* PrOsH5 in Cmcm: r2SCAN meta-GGA mean electron effective mass 0.75 electron masses
* RbGdN4H8 in C2/c: r2SCAN meta-GGA mean electron effective mass 0.49 electron masses
* PuSrO5 in C2/c: r2SCAN meta-GGA mean electron effective mass 23.00 electron masses
* VSnKTe4 in Pm: r²SCAN+rVV10 mean electron effective mass 1.70 electron masses